Crystal, Space group, System, Functional, Remark, Result
4H-carborundum, -, "Cd substitutional on C, 2b site (1/3, 2/3, 0.44)", HSE06 hybrid DFT, further charges may be stable, transition level above valence band (+4/+3) 0.48 eV; transition level below conduction band (+4/+3) 2.67 eV; transition level above valence band (+2/+1) 1.43 eV; transition level below conduction band (+2/+1) 1.71 eV; transition level above valence band (+1/0) 1.86 eV; transition level below conduction band (+1/0) 1.28 eV
monoclinic HfO2, P21/c, Ba on Hf's site next to Mg on Hf's site, HSE06 hybrid DFT, the host may rearrange around Ba_Hf–Mg_Hf(0); the host may rearrange around Ba_Hf–Mg_Hf(-2), transition level above valence band (0/-2) 1.23 eV; transition level below conduction band (0/-2) 4.46 eV
dysprosium orthoniobate (DyNbO4), I4_1/a, N substitutional on O, r2SCAN with HSE06 band edges, further charges may be stable; 4f levels left out, transition level above valence band (0/-1) 1.88 eV; transition level below conduction band (0/-1) 3.58 eV
Mg4Sb2O9, P-3c1, Mg-on-Sb antisite defect, r2SCAN with HSE06 band edges, further charges may be stable, transition level above valence band (-2/-3) 3.52 eV; transition level below conduction band (-2/-3) 1.30 eV
chalcopyrite AgInS2, I-42d, Ag on In's site, HSE06 hybrid DFT, -, transition level above valence band (+1/0) 0.44 eV; transition level below conduction band (+1/0) 1.09 eV; transition level above valence band (0/-1) 0.45 eV; transition level below conduction band (0/-1) 1.07 eV; transition level above valence band (-1/-2) 0.98 eV; transition level below conduction band (-1/-2) 0.54 eV
Al2O3, Pna21, "Al vacancy, site 4a at 0.18 0.35 0.2", r2SCAN with HSE06 band edges, -, transition level above valence band (+2/+1) 1.09 eV; transition level below conduction band (+2/+1) 5.91 eV; transition level above valence band (-2/-3) 2.74 eV; transition level below conduction band (-2/-3) 4.26 eV
Ba4Ti3O10, Fmm2, "Al substitutional on Ti, 8c position, (x, y, z) = (0, 0.14, 0.49)", HSE06 hybrid DFT, further charges may be stable, transition level above valence band (+1/-1) 0.72 eV; transition level below conduction band (+1/-1) 3.12 eV
Ba2LaNbO6, C2/m, La-on-Ba antisite defect, DD-RSH-CAM, further charges may be stable, transition level above valence band (+1/0) 4.95 eV; transition level below conduction band (+1/0) 0.79 eV